Computed values

crystal, system, method, remark, result
InGaZnO4 in the amorphous state, "Zn atom (bonded to 4 O; 3.92 Å from the defect) at interstitial H (charge +1; as a hydroxyl; nearest metals Zn at 2.3 Å, Zn at 2.3 Å, Zn at 2.5 Å, In at 2.6 Å and Ga at 2.9 Å)", DFT-r2SCAN, "not checked against measurements; a learned potential made the glass; without the cell's charged background, about 0.2 eV higher per unit of positive charge; with the core hole its sign may differ", "initial-state Zn 1s core-level binding energy shift relative to the Zn average in the defect-free film 0.23 eV; initial-state contribution to the Zn 1s binding energy shift, referenced to the same atom with no defect present 0.05 eV"
SiO2 in a low-density amorphous state, "reaction Si-O + HF → Si-F + H-O of one molecule with one Si-O bond, lowest obtained in a survey of bonds of the same type", r2SCAN on r2SCAN+rVV10 geometries, "barely checked against measurements; the glass is a bond-switching model; probably about 0.2 eV too low, to judge by coupled cluster on molecules; the attacked bond doesn't fully break", barrier height ΔE‡ relative to the infinitely separated molecule and glass 0.46 eV